B3LYP-D4/C-PCM with no outer waters predicts that VO2(H2PO4)(OH)⁻ (aq) (tetrahedral, singlet, ligand bound by 1 phosphoryl O, protonated at phosphoryl O ×2; ligand, in any protonation state: phosphate) has a bond length from V to the ligand's phosphoryl O of 1.882 Å, a shortest bond length from V to oxo of 1.618 Å, a longest bond length from V to oxo of 1.627 Å and a bond length from V to hydroxide of 1.804 Å.